Y2Ag3Au2 (space group Cmmm) was studied in DFT-r2SCAN, where its absorption of a small sphere in water (400 to 700 nm) equals 23 μm²/μm³ and its absorption of a small sphere in water (700 to 1350 nm) equals 6.2 μm²/μm³.
Within DFT-r2SCAN, La4Zn3Al (space group R-3m) is found to have an absorption of a small sphere in water (400 to 700 nm) of 17 μm²/μm³ and an absorption of a small sphere in water (700 to 1350 nm) of 4.4 μm²/μm³.